First-principles data

Within r2SCAN shifted to the HSE06 gap, LiVN2 [I-42d] is found to have a RI (long-wavelength limit) of 2.83, an optical dielectric constant of 8.01, a 589 nm refractive index of 3.22, a birefringence in the long-wavelength limit of 0.281, a double refraction for 589 nm light of 0.377 and a photon energy at which the direct absorption coefficient reaches 1 μm⁻¹ of 2.68 eV.
Within r2SCAN shifted to the HSE06 gap, orthorhombic Al2Mo3O12 is found to have a RI (long-wavelength limit) of 1.88, an optical dielectric constant of 3.55, a 589 nm refractive index of 1.93, a birefringence in the long-wavelength limit of 0.007, a double refraction for 589 nm light of 0.008 and an Abbe coefficient of 28.
Within r2SCAN shifted to the HSE06 gap, BaAg2SnF8 [P2/m] is found to have a RI (long-wavelength limit) of 1.56, an optical dielectric constant of 2.44, a 589 nm refractive index of 1.58, a birefringence in the long-wavelength limit of 0.017, a double refraction for 589 nm light of 0.017 and an Abbe coefficient of 55.
NdTeCl [P4/nmm] was studied in r2SCAN+rVV10 shifted to the HSE06 gap, where its RI (long-wavelength limit) equals 2.84, its optical dielectric constant equals 8.06, its 589 nm refractive index equals 3.12, its birefringence in the long-wavelength limit equals 0.217, its double refraction for 589 nm light equals 0.300 and its photon energy at which the direct absorption coefficient reaches 1 μm⁻¹ equals 1.35 eV.
GdZrF7 [P21] was studied in r2SCAN shifted to the HSE06 gap, where its RI (long-wavelength limit) equals 1.48, its optical dielectric constant equals 2.18, its 589 nm refractive index equals 1.48, its birefringence in the long-wavelength limit equals 0.013, its double refraction for 589 nm light equals 0.014 and its Abbe coefficient equals 85.
Within r2SCAN+rVV10 shifted to the HSE06 gap, C13H18N2O2S [P-1] is found to have a RI (long-wavelength limit) of 1.72, an optical dielectric constant of 2.96, a 589 nm refractive index of 1.75, a birefringence in the long-wavelength limit of 0.088, a double refraction for 589 nm light of 0.102 and an Abbe coefficient of 30.
Within r2SCAN+rVV10 shifted to the HSE06 gap, SnAs2Te4 [R-3m] is found to have a RI (long-wavelength limit) of 7.55, an optical dielectric constant of 57.0, a 589 nm refractive index of 4.55, a birefringence in the long-wavelength limit of 0.535, a double refraction for 589 nm light of 0.422 and a photon energy at which the direct absorption coefficient reaches 1 μm⁻¹ of 0.50 eV.
Na2Ag2CdBr6 [C2/m] was studied in r2SCAN+rVV10 shifted to the HSE06 gap, where its RI (long-wavelength limit) equals 1.96, its optical dielectric constant equals 3.84, its 589 nm refractive index equals 2.02, its birefringence in the long-wavelength limit equals 0.019, its double refraction for 589 nm light equals 0.030 and its Abbe coefficient equals 22.
Within r2SCAN shifted to the HSE06 gap, LiMgAlH6 [P4_2nm] is found to have a RI (long-wavelength limit) of 1.89, an optical dielectric constant of 3.56, a 589 nm refractive index of 1.94, a birefringence in the long-wavelength limit of 0.011, a double refraction for 589 nm light of 0.011 and an Abbe coefficient of 26.
K2USnO6 [Fm-3m] was studied in r2SCAN shifted to the HSE06 gap, where its RI (long-wavelength limit) equals 1.98, its optical dielectric constant equals 3.94, its 589 nm refractive index equals 2.04, its Abbe coefficient equals 25, its photon energy at which the direct absorption coefficient reaches 1 μm⁻¹ equals 4.47 eV and its calculated excess of the optical onset over the energy gap equals 0.69 eV.
Within r2SCAN+U+rVV10 shifted to the HSE06 gap, Mn(OH)Br [C2/m] is found to have a RI (long-wavelength limit) of 1.86, an optical dielectric constant of 3.47, a 589 nm refractive index of 1.90, a birefringence in the long-wavelength limit of 0.028, a double refraction for 589 nm light of 0.032 and an Abbe coefficient of 35.
SrCe(AsO4)2 [I-4] was studied in r2SCAN shifted to the HSE06 gap, where its RI (long-wavelength limit) equals 2.07, its optical dielectric constant equals 4.27, its 589 nm refractive index equals 2.22, its birefringence in the long-wavelength limit equals 0.002, its double refraction for 589 nm light equals 0.011 and its Abbe coefficient equals 5.8.